Calculated properties

With HSE06 on r²SCAN geometries, we obtain for an In atom (bonded to 6 O; 3.39 Å from the defect) at interstitial H (charge +1; as a hydroxyl; nearest metals Ga at 2.4 Å, Zn at 2.4 Å, In at 3.1 Å, Ga at 3.3 Å and Ga at 3.3 Å) in reduced-density amorphous InGaZnO4 (ρ = 5.24 g cm⁻³) (remark: such values missed their lab check, which had only other elements; a learned potential made the glass) a ¹¹⁵In nuclear quadrupole coupling constant (C_Q) of 195 MHz.

With HSE06 on r²SCAN+rVV10 geometries, we obtain for antipolar o-ZrO2 (Pbca) with 18.8% Lu cation substitution compensated by 4.69% vacancies on the O sublattice (relaxed lattice parameters and positions (zero stress), one Zr26Lu6O61 SQS, no configurational averaging) (remark: not checked against measurements; the polar phase is strongly distorted; a more distorted form of the stress-free antipolar phase is lower) a highest occupied electronic level measured from that of the polar Pca2_1 structure, with energies lined up at the anions of -0.10 eV and an E_CBM − E_CBM(polar Pca21 phase), aligned at the anions of -0.06 eV.

Calculations on gaseous PO2(OH)⁺ (doublet, cation of: hydroxodioxophosphorus) with ωB97X-D3(BJ) yield a q_Hirshfeld(P) of 0.86 e, a minimum Hirshfeld atomic charge among terminal O atoms on the central P of -0.16 e, a most positive charge from Hirshfeld population analysis for a terminal oxygen attached to the phosphorus centre of 0.08 e, a Hirshfeld charge of the hydroxo ligand of 0.21 e, a Hirshfeld spin density on P of 0.03 and a minimum Hirshfeld spin population on a terminal O atom bonded to the central P of 0.11.

Calculations on the reaction [C6H4N3]* + HfCp(NMe2)3 → NMe2* + [C6H4N3]Hf(C5H5)(NMe2)2 (HfCp(NMe2)3 = (cyclopentadienyl)tris(dimethylamido)hafnium) at a full inhibitor layer of benzotriazole (bound by benzotriazole + OH* → C6H4N3* + H2O; 2.1 per nm²) on a-SiO2 (4.1 OH/nm²) (1.45 nm² supercell) with r²SCAN+rVV10 (remark: an unconfirmed saddle; one patch of a glass that a learned potential made; the slab has a lower form) yield a shorter reacting Hf-N distance at the transition state of 2.20 Å, a longer of the two reacting Hf-N distances at the TS of 3.51 Å, a shorter reacting N-Si distance at the transition state of 1.81 Å and a longer of the two reacting N-Si distances at the TS of 2.66 Å.

With LDA on r²SCAN+rVV10 geometries, we obtain for a freestanding HfO2 membrane with (101) faces and 6 cation layers, derived from the tetragonal P42/nmc polymorph (indices in the a, b, c = 3.6, 3.6, 5.2 Å setting, adsorbate-free) (remark: not checked against measurements) a surface energy (mean of both faces) of 1.5 J m⁻², an E − E(bulk monoclinic P21/c) of 457.3 meV per cation, an energy of the uncleaved crystal above the bulk monoclinic phase (space group P21/c) of 114.6 meV per cation and an absolute vacuum-level difference between the two surfaces of 0.00 eV.

With r²SCAN on HSE06 geometries, we obtain for N at an interstitial site adjacent to N at an interstitial site in 4H-silicon carbide (4H polytype, charge -1, spin 1/2, about C1 symmetry, nucleus: Si with 4 C at 1.90 to 1.99 Å and 1 N at 1.97 Å, 1.97 Å from the atom with the most spin) (remark: this charge is never the stable one) a spin-up minus spin-down electron count in the atom's Voronoi cell of 0.009 electrons.

Calculations on tetrakis(ethylmethylamido)hafnium adsorbed on a full inhibitor layer of butanal (bound by butanal → C4H7O* + ½ H2; 3.8 per nm²), less one molecule per cell, on clean (0001) facet of Ru (1.57 nm² supercell) with optB88-vdW//r²SCAN+rVV10 (remark: not checked against measurements) yield a molecular adsorption energy (negative if bound) of -1.36 eV.

With rev-vdW-DF2 with HSE06 band edges, we obtain for Pd on Si's site in GeSi3 (space group P-4m2) (an ordered alloy, on the 1c site with 4 Si neighbours at a mean 2.36 Å, with the pure elements as reservoirs) (remark: not checked against measurements) a formation energy (EF = Eg/2) of 0.92 eV and a most stable charge state with the Fermi level at midgap of 0.00 e.

With r²SCAN molecular dynamics, we obtain for one impact of a neutral 5 eV H atom on Br/Si(100)-(2×1) (two Br per dimer, one on each atom) (incident along the normal, aimed at a point 0.1 Å from the highest Si atom, on a line that passes 0.77 Å from Br 2.1 Å above the top and 0.10 Å from Si at the top, slab at 0 K, depths below the host's highest atom, negative above it) (remark: the total energy wasn't well conserved; one trajectory, not a mean) an instantaneous slab kinetic energy (t = 0.3 fs) of 0.00 eV, an instantaneous slab kinetic energy (t = 2.3 fs) of 0.00 eV, an instantaneous slab kinetic energy (t = 4.4 fs) of 0.00 eV, an instantaneous slab kinetic energy (t = 6.4 fs) of 0.00 eV, an instantaneous slab kinetic energy (t = 8.9 fs) of 0.07 eV and an instantaneous slab kinetic energy (t = 11.1 fs) of 0.14 eV.

Calculations on an O atom (bonded to 2 In and 1 Zn; to 3 In and 1 Zn without the defect; 2.82 Å from the defect) at an O vacancy holding one H (charge +1; as H on metal; the missing O was bonded to 3 In and 1 Zn; nearest metals Zn at 1.8 Å, In at 2.1 Å, In at 2.5 Å, In at 2.6 Å and Zn at 3.6 Å) in amorphous In-Ga-Zn-O (In:Ga:Zn = 3:1:2) with r²SCAN (remark: not checked against measurements; a learned potential made the glass; without the cell's charged background, about 0.2 eV higher per unit of positive charge; with the core hole its sign may differ) yield an O 1s binding energy shift in the initial-state approximation, relative to the O mean in the pristine film of -0.28 eV and an initial-state contribution to the O 1s binding energy shift, referenced to the same atom with no defect present of 0.03 eV.

Calculations on the gas-phase reaction Si(NHiPr)(OMe)3 → SiH(OMe)3 + HN=CMe2 with transition-state theory on PBE0-D3(BJ) (remark: not checked against measurements) yield a log10 of the first-order rate coefficient at the high-pressure limit, in s⁻¹, at 200 °C of -20.2, a log10 of the first-order rate coefficient at the high-pressure limit, in s⁻¹, at 300 °C of -14.4 and a log10 of the first-order rate coefficient at the high-pressure limit, in s⁻¹, at 400 °C of -10.4.

Calculations on Ti at the Ga position adjacent to a vacant Ga site in beta-gallium(III) oxide (charge 0, spin 1, on the Ga site with 4 O at a mean 1.84 Å and the Ga site with 4 O at a mean 1.84 Å, about C2h symmetry, nucleus: Ti with 6 O at 1.96 to 1.97 Å, part of the defect, 3.71 Å from the atom with the most spin) with PBEsol on HSE06 geometries yield a spin-up minus spin-down electron count in the atom's Voronoi cell of -0.003 electrons.

Calculations on the reaction BF2I(g) → BFI(g) + F(g) with B2GP-PLYP-D3(BJ)//ωB97X-D3(BJ) (remark: not checked against measurements) yield a BDE at 0 K of 7.04 eV.

Calculations on interstitial Na in wurtzite InN (space group P63mc) with HSE06 (remark: a lower state may be missing; this method missed its lab check) yield a most positive stable charge of 1 e and a lowest stable charge state q of 0.00 e.

With HSE06, we obtain for a substitutional Be dopant in diamond (carbon) a most positive stable charge of 1 e and a lowest stable charge state q of -2 e.

With r²SCAN+rVV10, we obtain for the anatase polymorph of TiO2 doped substitutionally with 1 Ba (for Ti) and interstitially with 2 H per 8 formula units (lowest-energy configuration found, zero stress) (remark: this method missed its lab check; the rutile cell is partly reconstructed; these methods wrongly put other TiO2 phases below rutile) a total energy with respect to the rutile phase of -93.4 meV per formula unit.

With harmonic transition-state theory on optB88-vdW//rev-vdW-DF2, we obtain for *N2H4 → *NH2NH + *H on NH*-precovered Ir(111), 7.8 NH* nm⁻² (simulation cell of 1.03 nm² in the surface plane) (remark: the same calculation in rev-vdW-DF2 missed its lab check on clean surfaces' barriers; the layer rearranges into a higher form than its reference, and a lower one may exist) a log10 of the forward rate constant in s⁻¹ at 200 °C of 5.0, a log10 of the forward rate constant in s⁻¹ at 300 °C of 6.3, a log10 of the forward rate constant in s⁻¹ at 400 °C of 7.3 and a common logarithm of the rate constant of the back reaction in s⁻¹ per site, at 300 °C and unit coverages of 6.2.

Calculations on glide on (0001) with slip vector 1/3[1-100] in gallium(III) nitride (GaN) (space group P63mc) (glide set, 3% compressive strain normal to the slip plane, including the work done against the constant normal stress) with PBEsol on r²SCAN geometries (remark: not checked against measurements) yield a γus (normal relaxation only) of 2075 mJ/m² and a GSFE at full slip (normal relaxation only) of 55.5 mJ/m².

With r²SCAN, we obtain for Br at an interstitial site in molybdenum (Mo) (space group Im-3m) (alternative low-energy site, Br coordinated by 8 Mo, 1.76 Å from the nearest ideal Mo position) (remark: not checked against measurements; the small cell strains the interstitial, raising its energy) a relative energy (above r2SCAN's most stable site, which has Br next to 5 Mo, host Mo displaced off the lattice sites; without zero-point energy) of 0.03 eV.

Calculations on the (100) surface of MgAl2O4 (space group Fd-3m) (spinel structure, 16.2 Å slab, relaxed in the 1×1 cell, a corrugated cut whose sides interlock by 0.22 Å, with O outermost on both sides, for the Al atom 0.99 Å below the outermost atom) with r²SCAN (remark: the slab may have begun to change phase, so it may depend on the thickness) yield a vertical shift from the bulk lattice site (positive towards the vacuum) of -0.90 Å, an in-plane shift Δr∥ from the bulk lattice site of 1.46 Å, a Bader effective charge Q of 2.47 e and a closest Al-O contact of 1.681 Å.

Calculations on a free-standing Hf0.5Zr0.5O2 slab (parent phase: polar orthorhombic Pca21, orientation: (111), cation layers: 5) (polar axis along c, alternating Hf and Zr planes, 1 HCl adsorbed per 45 Å² surface cell on each side) with r²SCAN+rVV10 (remark: not checked against measurements; sensitive to the arrangement of H) yield a vacuum-level shift on going from the negatively to the positively polarised face of -1.60 eV and a shift in bulk-based ionization potential from the bare-slab value (averaged over both surfaces) of 0.92 eV.

With PBEsol, we obtain for an α-In2Se3-type monolayer of Ga2Se3 (at -1% biaxial strain, uniform polarization reversal at fixed lattice) (remark: not checked against measurements; the gap closes away from the polar form, so it's sensitive to the k-mesh) a switching barrier of 104.34 meV per 5-atom cell.

With HSE06 + Boltzmann transport with a constant relaxation time, we obtain for beta-CdAu (cell and coordinates from the r²SCAN meta-GGA) (remark: the same calculation in r2SCAN missed its lab check on Hall coefficients for a constant mean free path; the lattice has imaginary phonons at 295 K in one or more functionals; the mean Hall coefficient's sign depends on the scattering that is assumed) an ordinary RH (295 K, B → 0) of 0.001 ×10⁻¹⁰ m³/C.

With rev-vdW-DF2, we obtain for SiHBr3_ads on tungsten (110) (remark: this method missed its lab check; some starts fell apart, so it may be short-lived) an energy of adsorption (negative = exothermic) of -0.93 eV and a reaction energy to form it from the gases HBr, SiH4 and H2 of -3.22 eV.

Calculations on an H atom (of a hydroxyl; nearest O at 0.994 and 1.68 Å; its O has In at 2.18 Å (which has 6 O), In at 2.23 Å (6 O), In at 2.30 Å (5 O)) at interstitial H (charge -1; as a hydroxyl; nearest metals In at 2.7 Å, In at 2.7 Å, In at 2.7 Å, In at 2.8 Å and In at 2.9 Å) in amorphous In-Ga oxide (In:Ga = 3:1) with r²SCAN (remark: such values missed their lab check, which had only other elements; a learned potential made the glass; it may ionize in a larger cell; metals trap two of the electrons, and in HSE06 such forms are almost never as stable as charge +1) yield an electric quadrupole coupling constant C_Q of the ²H nucleus of 0.204 MHz and a quadrupole asymmetry parameter η of 0.04.

Calculations on the reaction O-[C3H9Si]* + MoCl5 → O-MoCl4* + [C3H9Si]Cl at a full inhibitor layer of (dimethylamino)trimethylsilane (bound by SiMe3(NMe2) + H* → SiC3H9* + C2H7N; 2.5 per nm²) on amorphous Si2N2O with 1.7 NH2, 3.4 OH and 3.4 NH per nm² (1.18 nm² cell, gas at 10 Pa) with transition-state theory on r²SCAN+rVV10 (remark: not checked against measurements; from a constrained structure, not a true saddle; its edge-sharing tetrahedra may be unusually reactive; one patch of a glass that a learned potential made; the slab has a lower form; with estimated vibrations) yield a lg(A/s⁻¹) for the forward reaction of the adsorbed reactant, T = 400 °C of 9.6 and a log10 of the rate constant from the adsorbed state in s⁻¹ at 400 °C of -4.6.

Calculations on an O atom (bonded to 1 In, 1 Ga and 1 Zn; 2.77 Å from the defect) at interstitial H (charge -1; as a hydroxyl; nearest metals Zn at 2.3 Å, In at 2.5 Å, Zn at 2.5 Å, In at 2.6 Å and Ga at 2.7 Å) in amorphous In-Ga-Zn-O (In:Ga:Zn = 2:1:2) with HSE06 on r²SCAN geometries (remark: such values missed their lab check; a learned potential made the glass; it may ionize in a larger cell; metals trap two of the electrons, and in HSE06 such forms are almost never as stable as charge +1; includes a lasting rearrangement of the glass) yield a ¹⁷O quadrupole coupling C_Q (eQV_zz/h) of 5.54 MHz.

Calculations on an Al atom (bonded to 8 Ti at 2.75 to 3.11 Å and 2 Hf at 3.01 to 3.22 Å; in the electrode's outer plane) in a stack of non-crystalline HfO2 confined between the (001) faces of two Ti3AlC electrodes with r²SCAN (remark: one small model of the interface; the stack's own moments are left out) yield a topological (Bader) charge of Al in the ground state of -1.27 e.

Calculations on a rutile-type TiO2–SiO2 superlattice with (100) interfaces (3 cation layers alternating with 1, unstressed P2/m phase, parent rutile axes, single-domain state at 0 K, strain held fixed) with LDA (remark: the same calculation in r2SCAN+rVV10 missed its lab check; undoped rutile TiO2 comes out much too soft) yield an average static dielectric constant of 79.7, an out-of-plane static dielectric constant of 42.6, an εs along a of 42.7, a static permittivity in the b direction of 47.8 and a static dielectric tensor component εcc of 148.

Calculations on the gas-phase ion-pair formation e⁻ + GaMeBr → GaBr⁻ + CH3⁺ + e⁻ with CCSD(T)//ωB97X-D3(BJ) (remark: not checked against measurements) yield a thermodynamic threshold (T = 0 K) of 10.33 eV.

Calculations on the band of the symmetric N-H stretch of weakly hydrogen-bonded NH2 bonded to Si (3 modes per cell) at the reacting site before the step N-H* + Hf(OMe)4 → N-Hf(OMe)3* + MeOH on (0001) surface of β-Si3N4 bearing 6.0 NH2 and 6.0 NH per square nanometer (cell area 1.5 nm²) with r²SCAN+rVV10 (remark: not checked against measurements) yield an IR intensity per cell with the field normal to the surface of 0.0 km/mol.

With CCSD(T)//ωB97X-D3(BJ), we obtain for the gas-phase dissociative electron attachment e⁻ + ZnEt(OMe) → ZnEt⁻ + OCH3 (remark: not checked against measurements) a thermodynamic threshold (T = 0 K) of 3.01 eV.